Simulation summary

- VPt$_2$Pd$_6$(100) surface (Fmmm, orthorhombic), 3.8 Å thick film: r²SCAN+SOC work function 5.03 eV
- Ru$_5$Rh$_4$Pt (Pm, monoclinic), neutral Ru-on-Rh antisite ($\mathrm{Ru_{Rh}}$) (next to 2 Pt, 6 Rh and 4 Ru), 40-atom supercell, elemental reference states: PBEsol formation energy -0.03 eV
- MgLaRhGe$_2$(100) surface (I$\bar{4}$m2, tetragonal), 12.5 Å thick film: PBEsol work function 3.63 eV
- Bi$_2$InO$_4$F(010) surface (C2/m, monoclinic), 8.5 Å thick film: r²SCAN+D3(BJ) ionization potential 5.68 eV